We ran r²SCAN on CuInSe2 in #166 (+1.5% isotropic strain within the (0001) plane) and found that its average DOS within approximately ±0.2 eV of the Fermi level is 0.452 states/eV per atom, its ⟨vF⟩ is 4.203 10⁵ m/s, its strain energy Es is 3.714 meV atom⁻¹ and its mean in-plane stress σ∥ (positive = tensile) is 1.915 GPa. We ran r²SCAN+D3(BJ) on MgCu2ZnO4 in #25 and found that its average DOS within approximately ±0.2 eV of the Fermi level is 0.283 states/eV per atom. We ran MACE-MPA-0+D3(BJ) (machine-learned potential) on Pb2Mg2S3Se in #160 and found that its formation enthalpy is -1.0 eV/atom. We ran GGA-PBEsol on MgCd4O5 in #87 (-2% axial strain in the [100] direction) and found that its calculated band gap is 0.0 eV. When SnGeSi6 in #5 (ordered I-4 structure) is calculated with HSE, the calculated band gap is 1.0 eV. We ran r²SCAN on Sc5Ni in C2/m (at 2 GPa) and found that its a is 11.00 Å, its b is 3.294 Å, its unit-cell parameter c is 7.555 Å, its mass density is 3.707 g/cc, its mean NN distance is 2.773 Å and its shortest Sc–X distance (X in the first shell) is 2.633 Å. We ran LDA+SOC on Ce4Pt3Au in #25 and found that its net magnetization is 0.2 μB per atom. When ZrTiGe in #189 is calculated with GGA-PBEsol, the volume is 18 Å³/atom. When CuAgNiSn2 in #156 is calculated with MACE-MPA-0 (machine-learned potential), the bulk modulus B is 83 GPa. When Sr8Ir4Fe3Co in #160 is calculated with GGA-PBEsol, the mass density is 5.927 g/cc, the mean NN distance is 2.756 Å, the a is 8.256 Å, the unit-cell parameter c is 24.15 Å and the avg. NN distance at the Fe site (3 neighbors) is 2.390 Å. We ran MACE-MPA-0 (machine-learned potential) on Ti4Nb4W4CoCu3 in #215 and found that its volume is 16 Å³/atom. We ran HSE on AgAlGeO4 in #82 (I-4 ordering, 100% unlike pairs) and found that its calculated band gap is 3.5 eV.